Simulation summary

Within r2SCAN+rVV10, the reaction La* + 3 F* + 3 H2O(g) → La vacancy + La(OH)3(g) + 3 HF(g) at a top La atom (originally bonded to 9 F) on LaF₃ surface with (0001) orientation (A = 1.33 nm² per surface cell) (remark: this method missed its lab check on which materials etch) is found to have a ΔE_overall per atom removed of 8.51 eV. Within DFT-r2SCAN, substitutional Mg on the Si site at the Si-core vacancy-type Frank partial in SiC (No. 186) (4H polytype, b = 1/4[0001], u = ⟨11-20⟩, stacking-fault plane (0001), lowest-energy core model found, linear defect density 1 per 12.3 Å) (remark: this method missed its lab check in Si; the clean core has a lower form, which was corrected for; the core shifts or is rebuilt, so it depends on the defects' spacing) is found to have an Eb to the dislocation (Eb > 0 attractive), EF at midgap, q_core = 0, q_bulk = -2 of 2.60 eV, a binding energy to the dislocation in charge state +1 (positive = attractive) of 4.46 eV, a binding energy to the dislocation in charge state 0 (positive = attractive) of 3.90 eV, a binding energy to the dislocation in charge state -1 (positive = attractive) of 3.00 eV and a binding energy to the dislocation in charge state -2 (positive = attractive) of 2.11 eV.